Simulation summary

| Crystal | Space group | Theory | Remark | Heat of formation [eV per atom] |
|---|---|---|---|---|
| WMoSi3C5 | R3m | r2SCAN+rVV10 | doubtful: it includes the strain energy of another functional's geometry | 0.14 |